DFT results

## SiMe3(NMe2) adsorbed on bare tetragonal W2N(001), of the β-Mo2N type, 0.68 intact molecules per nm²
vdW-DF2 results
remark: the surface is metastable, as it has a lower form; at best metastable, as a reacted form is lower in r2SCAN+rVV10
shortest bond from adsorbate N to surface W: 2.58 Å

## subsurface B migration toward the (110) surface of Rh, 1.6 B atoms/nm², from the most stable subsurface site within 2.15 Å of the surface to the most stable surface site
r2SCAN+rVV10 on rescaled rev-vdW-DF2 geometries results
remark: not checked against measurements; a host atom moved far off its site
overall barrier (without zero-point energy): 0.16 eV